Computed values

Q: What does ωB97M-V//ωB97X-D3(BJ) give for an intermediate of the gas-phase reaction Ru(cyclo[CHCHCHCHN])(EtCp) + Si(NH2)4 → Ru(cyclo[CHCHCHCHN])(NH2) + Si(NH2)3(cyclo[C(CH2CH3)CHCHCHCH]) (singlet, with both the old and the new bonds; second reactant: a molecular model of an amino group; surface modeled: silicon nitride) (remark: not checked against measurements)?
A: The enthalpy at 298 K relative to the separated reactants is 202.0 kJ/mol.

Q: What does r2SCAN-D4//ωB97X-D3(BJ) give for the product complex of the vapor-phase ligand redistribution RhCl3 + BBr3 → RhBrCl2 + BBr2Cl (singlet) (remark: not checked against measurements; a ground state's spin is unsure)?
A: The enthalpy at 298 K relative to the separated reactants is -111.9 kJ/mol.

Task: estimate the PW6B95-D3(BJ)//ωB97X-D3(BJ) result for the reactant complex (RC) for the ligand-exchange reaction InH2Cl + BH3 → InH3 + BH2Cl in the gas phase (singlet) (remark: not checked against measurements).
Answer: enthalpy at 298 K relative to the separated reactants -120.5 kJ/mol

Q: What does r2SCAN-D4//ωB97X-D3(BJ) give for the reactant complex of the gas-phase protolysis Zr(N(CH3)2)4 + CH3OH → Zr(N(CH3)2)3(CH3O) + HN(CH3)2 (singlet) (remark: not checked against measurements)?
A: The enthalpy at 298 K relative to the separated reactants is -40.0 kJ/mol.

Task: estimate the PW6B95-D3(BJ)//ωB97X-D3(BJ) result for the product complex formed when Ti(CH3CH(CH3)O)4 is protonolyzed by HI in the gas phase to Ti(CH3CH(CH3)O)3I and CH3CH(CH3)OH (singlet) (remark: not checked against measurements).
Answer: enthalpy at 298 K relative to the separated reactants -72.5 kJ/mol

Task: estimate the r2SCAN-D4//ωB97X-D3(BJ) result for the product complex of the gas-phase abstraction Ir(acac)3 + OH → Ir(CH3C(O)CHC(CH2)O)(acac)2 + H2O (doublet; acac: acetylacetonate) (remark: not checked against measurements).
Answer: enthalpy at 298 K relative to the separated reactants -141.5 kJ/mol

Task: estimate the ωB97M-V//ωB97X-D3(BJ) result for the product complex of the vapor-phase ligand redistribution IrCl3 + AlH(CH3)2 → IrHCl2 + Al(CH3)2Cl (triplet) (remark: not checked against measurements; strong spin-orbit coupling is left out).
Answer: enthalpy at 298 K relative to the separated reactants -323.6 kJ/mol

Q: What does PBE0-D3(BJ)//ωB97X-D3(BJ) give for the product complex of the gas-phase protolysis Co(CH2CHCH2)(CO)3 + H2O2 → Co(OOH)(CO)3 + CH3CHCH2 (singlet) (remark: not checked against measurements)?
A: The enthalpy at 298 K relative to the separated reactants is 2.8 kJ/mol.

Q: What does PBE0-D3(BJ)//ωB97X-D3(BJ) give for the reactant complex of the gas-phase abstraction Sc(acac)3 + CH3 → Sc(CH3C(O)CHC(CH2)O)(acac)2 + CH4 (doublet; acac: acetylacetonate) (remark: not checked against measurements)?
A: The enthalpy at 298 K relative to the separated reactants is -9.3 kJ/mol.

Q: What does PBE0-D3(BJ)//ωB97X-D3(BJ) give for the reactant complex (RC) for the ligand-exchange reaction TiHF3 + AlH3 → TiH2F2 + AlH2F in the gas phase (singlet) (remark: not checked against measurements)?
A: The enthalpy at 298 K relative to the separated reactants is -101.0 kJ/mol.

Task: estimate the PBE0-D3(BJ)//ωB97X-D3(BJ) result for the complex between the products TaH4Br and HBr of the gas-phase TaH3Br2 + H2 protolysis (singlet) (remark: not checked against measurements).
Answer: enthalpy at 298 K relative to the separated reactants 149.0 kJ/mol

Q: What does PW6B95-D3(BJ)//ωB97X-D3(BJ) give for an intermediate of the gas-phase ligand exchange Ti(CH3)2Br2 + Al(CH3)3 → Ti(CH3)3Br + Al(CH3)2Br (singlet, with both the old and the new bonds) (remark: not checked against measurements)?
A: The enthalpy at 298 K relative to the separated reactants is -41.2 kJ/mol.

Q: What does ωB97M-V//ωB97X-D3(BJ) give for the prereaction complex for gas-phase formation of Al(CH3)(OH)2 and CH4 from Al(CH3)2(OH) and H2O by protonolysis (singlet) (remark: not checked against measurements)?
A: The enthalpy at 298 K relative to the separated reactants is -72.4 kJ/mol.

Task: estimate the PBE0-D3(BJ)//ωB97X-D3(BJ) result for the product complex for the gas-phase silylation reaction Al(CH3)2Cl + Si2Cl6 → Al(SiCl3)(CH3)2 + SiCl4 (singlet) (remark: not checked against measurements).
Answer: enthalpy at 298 K relative to the separated reactants 34.4 kJ/mol

Q: What does PW6B95-D3(BJ)//ωB97X-D3(BJ) give for the reactant complex of the gas-phase protolysis CuI + (CH3)2NNH2 → Cu(CH3N(CH3)NH) + HI (singlet) (remark: not checked against measurements)?
A: The enthalpy at 298 K relative to the separated reactants is -145.0 kJ/mol.

Task: estimate the ωB97M-V//ωB97X-D3(BJ) result for the product complex of the gas-phase ligand exchange Ti(CH3)2Cp2 + BH3 → TiH(CH3)Cp2 + BH2CH3 (singlet) (remark: not checked against measurements).
Answer: enthalpy at 298 K relative to the separated reactants -168.1 kJ/mol

Q: What does ωB97M-V//ωB97X-D3(BJ) give for the product complex of the vapor-phase ligand redistribution Ga(C2H5)3 + Ga(CH3)3 → Ga(C2H5)2(CH3) + Ga(C2H5)(CH3)2 (singlet) (remark: not checked against measurements)?
A: The enthalpy at 298 K relative to the separated reactants is -36.1 kJ/mol.

Task: estimate the PW6B95-D3(BJ)//ωB97X-D3(BJ) result for the pre-reaction complex of the gas-phase oxidative addition PtCl2(CO) + PH3 → PtH(PH2)Cl2(CO) (singlet) (remark: not checked against measurements).
Answer: enthalpy at 298 K relative to the separated reactants -190.5 kJ/mol

Q: What does PW6B95-D3(BJ)//ωB97X-D3(BJ) give for the product complex of the gas-phase protolysis Ru(C2H5)Cp(CO)2 + HBr → Ru(C2H5)Br(CO)2 + CpH (singlet) (remark: not checked against measurements)?
A: The enthalpy at 298 K relative to the separated reactants is -0.1 kJ/mol.

Q: What does PBE0-D3(BJ)//ωB97X-D3(BJ) give for the reactant complex of the gas-phase ligand exchange Cu(dmap)2 + BCl3 → Cu(dmap)Cl + BCl2OCH(CH2N(CH3)2)(CH3) (doublet; dmap: 1-dimethylamino-2-propoxide) (remark: not checked against measurements)?
A: The enthalpy at 298 K relative to the separated reactants is -174.9 kJ/mol.

Task: estimate the PBE0-D3(BJ)//ωB97X-D3(BJ) result for the product complex of the vapor-phase ligand redistribution TaH(CH3)2Cl2 + AlH3 → TaH2(CH3)Cl2 + AlH2(CH3) (singlet) (remark: not checked against measurements).
Answer: enthalpy at 298 K relative to the separated reactants -116.0 kJ/mol

Q: What does r2SCAN-D4//ωB97X-D3(BJ) give for the reactant complex of the gas-phase protolysis MgCp2 + CH3OH → Mg(CH3O)Cp + CpH (singlet) (remark: not checked against measurements)?
A: The enthalpy at 298 K relative to the separated reactants is -40.6 kJ/mol.

Q: What does PBE0-D3(BJ)//ωB97X-D3(BJ) give for an intermediate of the gas-phase oxidative addition IrCp + CH4 → IrH(CH3)Cp (triplet, with both the old and the new bonds) (remark: not checked against measurements; strong spin-orbit coupling is left out)?
A: The enthalpy at 298 K relative to the separated reactants is -83.0 kJ/mol.

Task: estimate the PBE0-D3(BJ)//ωB97X-D3(BJ) result for the reactant complex of the gas-phase protolysis BBr3 + HN(CH3)2 → BBr2N(CH3)2 + HBr (singlet) (remark: not checked against measurements).
Answer: enthalpy at 298 K relative to the separated reactants -145.2 kJ/mol

Q: What does ωB97M-V//ωB97X-D3(BJ) give for the product complex of the vapor-phase ligand redistribution Mo(CH2CHCH2)4 + AlH3 → MoH(CH2CHCH2)3 + AlH2(CH2CHCH2) (singlet) (remark: not checked against measurements)?
A: The enthalpy at 298 K relative to the separated reactants is -140.6 kJ/mol.

Q: What does PW6B95-D3(BJ)//ωB97X-D3(BJ) give for the product complex of the gas-phase ligand exchange Ru(acac)2(CO)2 + SiH(CH3)3 → RuH(acac)(CO)2 + Si(CH3)3(OC(CH3)(CHC(CH3)(O))) (singlet; acac: acetylacetonate) (remark: not checked against measurements)?
A: The enthalpy at 298 K relative to the separated reactants is -37.8 kJ/mol.

Q: What does r2SCAN-D4//ωB97X-D3(BJ) give for the prereaction complex for gas-phase formation of Ta(CH3)2BrCl2 and CH4 from Ta(CH3)3Cl2 and HBr by protonolysis (singlet) (remark: not checked against measurements)?
A: The enthalpy at 298 K relative to the separated reactants is -9.8 kJ/mol.

Task: estimate the PBE0-D3(BJ)//ωB97X-D3(BJ) result for the product complex of the gas-phase protolysis RhF6 + HCOOH → Rh(HCOO)F5 + HF (quartet) (remark: not checked against measurements).
Answer: enthalpy at 298 K relative to the separated reactants -93.2 kJ/mol

Q: What does PW6B95-D3(BJ)//ωB97X-D3(BJ) give for an oxidative-addition intermediate in the homogeneous gas reaction between Pt(CH3)2 and PH3 that produces PtH(CH3)2(PH2) (singlet, with both the old and the new bonds) (remark: not checked against measurements; strong spin-orbit coupling is left out)?
A: The enthalpy at 298 K relative to the separated reactants is -73.0 kJ/mol.

Q: What does PW6B95-D3(BJ)//ωB97X-D3(BJ) give for the product complex of the gas-phase abstraction Sb(N(CH3)2)3 + O → Sb(CH3NCH2)(N(CH3)2)2 + OH (triplet) (remark: not checked against measurements)?
A: The enthalpy at 298 K relative to the separated reactants is -219.9 kJ/mol.

Q: What does PBE0-D3(BJ)//ωB97X-D3(BJ) give for the reactant complex of the gas-phase ligand exchange Hf(N(CH3)2)4 + SiCl4 → Hf(N(CH3)2)3Cl + SiCl3N(CH3)2 (singlet) (remark: not checked against measurements)?
A: The enthalpy at 298 K relative to the separated reactants is -51.9 kJ/mol.

Task: estimate the ωB97M-V//ωB97X-D3(BJ) result for an intermediate in the gas-phase formation of RuH2(CO)3 and BH2Cl from RuHCl(CO)3 and BH3 via ligand exchange (singlet, with both the old and the new bonds) (remark: not checked against measurements).
Answer: enthalpy at 298 K relative to the separated reactants -153.8 kJ/mol